Simulation summary

| Formula | Case | Theory | Remark | ΔE$_{seg}$ from a substitutional site in bulk TiSi$_2$ (negative = attractive) [eV] |
|---|---|---|---|---|
| TiSi$_2$ (Strukturbericht C54), (131) twin boundary, B on Si site | substituting on the most open Si site, one solute atom per 0.73 nm², with a the shortest axis and c the longest | r2SCAN | not checked against measurements; the solute relaxes over 1 Å off that site | -0.38 |